According to harmonic transition-state theory on r2SCAN+rVV10//rev-vdW-DF2, CH$_3$OH* + O* → CH$_3$O* + OH* on Ru(10-15) predosed to 8.9 O per nm² (lateral cell area: 1.35 nm²) (remark: the same calculation in rev-vdW-DF2 missed its lab check on clean surfaces' barriers; the layer rearranges into a higher form than its reference, and a lower one may exist; the search may have missed a lower arrangement of the layer) has a log10 of the backward rate constant in site⁻¹ s⁻¹ at 300 °C and unit coverages of 9.9.